{"formula": "PtCoGe₄", "sg": "R-3m, No. 166", "case": "(11-20) slab, 8.1 Å film", "xc": "DFT-LDA", "mean density of states in a window of roughly ±0.2 eV centred on EF [states/eV per atom]": 0.561}